{"formula": "LaCo2Zn5", "case": "(010) thin film, around 7 Å in thickness, indices relative to the ordered structure's axes, outermost Zn exchanged for Cd", "xc": "vdW-DF-cx", "average DOS within approximately ±0.2 eV of the Fermi level [states/eV per atom]": 0.622}
{"formula": "ZrIn2", "case": "(001) thin film, roughly 14 angstroms thick", "xc": "LDA (VWN)", "average DOS within approximately ±0.2 eV of the Fermi level [states/eV per atom]": 0.408}
{"formula": "BaLaAu4", "sg": "I-4m2", "case": "(100) surface, 8.4 Å film", "xc": "MS1", "average DOS within approximately ±0.2 eV of the Fermi level [states/eV per atom]": 0.507}
{"formula": "FeCo4 (0001)", "sg": "R-3m, #166", "case": "thickness t = 8.0 Å", "xc": "PBEsol", "average DOS within approximately ±0.2 eV of the Fermi level [states/eV per atom]": 1.030, "spin polarization near EF [%]": -68.50, "maximum spin magnetic moment on a single atom [Bohr magnetons]": 2.646}
{"formula": "ZnGaSnSb3", "sg": "Imm2", "xc": "r2SCAN", "average DOS within approximately ±0.2 eV of the Fermi level [states/eV per atom]": 0.018}
{"formula": "AuIn3", "case": "(100) film, about 10 Å thick, with Sn for the outermost In", "xc": "LDA", "average DOS within approximately ±0.2 eV of the Fermi level [states/eV per atom]": 0.501}
{"formula": "TiMo3", "sg": "Fm-3m, #225", "xc": "PBEsol", "average DOS within approximately ±0.2 eV of the Fermi level [states/eV per atom]": 0.778, "⟨vF⟩ [10⁵ m/s]": 5.731}
{"formula": "Hf5AlPb2 (101)", "sg": "I4/mcm, #140", "case": "thickness t = 12.3 Å", "xc": "optPBE-vdW", "average DOS within approximately ±0.2 eV of the Fermi level [states/eV per atom]": 0.973}
{"formula": "Ti4C2AsP", "sg": "P-6m2", "xc": "v2-sregTM", "average DOS within approximately ±0.2 eV of the Fermi level [states/eV per atom]": 0.638}
{"formula": "Hf2TaSe6", "sg": "R-3", "case": "sheet, 4 layers", "xc": "rVV10", "average DOS within approximately ±0.2 eV of the Fermi level [states/eV per atom]": 0.435}
{"formula": "Zr5Rh4Cu", "sg": "P4/mmm", "case": "(110) surface, 9.3 Å film", "xc": "HISS", "average DOS within approximately ±0.2 eV of the Fermi level [states/eV per atom]": 0.503}
{"formula": "IrTe5 (010)", "sg": "C2/m, #12", "case": "thickness t = 8.1 Å", "xc": "LDA", "average DOS within approximately ±0.2 eV of the Fermi level [states/eV per atom]": 0.635}